Computed values

When Si on Ga's site with added H near the interface of Si3N4 on the polar faces of GaN (at a depth of 0.8 Å in GaN, measured from interface 1 between its Ga face (0001) and Si3N4) is calculated with HISS (remark: one site in one model; shallow levels aren't counted; its depth differs with its charge), the equilibrium trap charge state with the Fermi level at Ev of GaN is 2 e and the stable charge state at the CBM of GaN is 0.00 e.